Simulation summary

We ran PBEsol+DMFT on ThCr2Si2-type BaPd2As2 in I4/mmm (at 1.5 GPa) and found that its maximum long-time d-shell magnetic moment in the paramagnetic phase is 0.022 μ_B, its largest unscreened (instantaneous) d-shell local moment is 0.707 μ_B and its mass enhancement m*/m is 1.022.

We ran PBEsol+DMFT on CrHfF6 in I4/mmm (at 9 GPa) and found that its maximum long-time d-shell magnetic moment in the paramagnetic phase is 3.911 μ_B and its largest unscreened (instantaneous) d-shell local moment is 3.933 μ_B.

We ran HSEsol on SrCoPdO6 in P-31m and found that its net spin moment is 0.11 μ_B/atom.

When TiRhCoTl in I-4m2 (on the lattice of TiRhCoCd) is calculated with GGA-PBEsol, the N(E) within ~0.2 eV of E_F is 0.602 states/eV per atom, the average electron speed at the Fermi level is 2.863 10⁵ m/s, the spin polarisation near the Fermi level is 38.45 %, the polycrystalline shear modulus in the Voigt-Reuss-Hill approximation is 45.23 GPa, the Young's modulus (Voigt–Reuss–Hill average) is 127.3 GPa and the largest single-site spin moment (m_max) is 0.816 μ_B.

When ferroelectric orthorhombic hafnium oxide is calculated with HSE, the longest O–X distance (X = first-shell neighbor) is 2.252 Å.

When selenium disulfide in Pa-3 is calculated with PET-OMat-S (machine-learned potential) (remark: doubtful: it includes the strain energy of another functional's geometry), the energy relative to the R-3m phase is 230.1 meV/atom.

We ran DFT-LDA on niobium disulfide in R-3m and found that its N(E) within ~0.2 eV of E_F is 0.634 states/eV per atom and its average electron speed at the Fermi level is 4.197 10⁵ m/s.

When IrPd3Ge2Si2 in P4mm is calculated with GGA-PBEsol, the D_calc is 10.18 g/cc, the average nearest-neighbour interatomic distance is 2.476 Å, the lattice parameter along the a axis is 3.380 Å, the lattice parameter c is 10.18 Å and the ⟨d_NN⟩ (Ir site, 10-fold coordination) is 2.687 Å.